Calculated properties

Compound  Space group  Theory  Sound velocity, longitudinal [km/s]  Shear wave velocity [km/s]  Debye characteristic temperature [K]  experiment
Cu  Fm-3m  revPBE+D3  5.35  2.73  400  longitudinal speed of sound = 4.7 km/s (polycrystal, 293 K), transverse speed of sound = 2270 m/s (298 K, rolled), Debye temperature = 315 K (fcc, 298 K)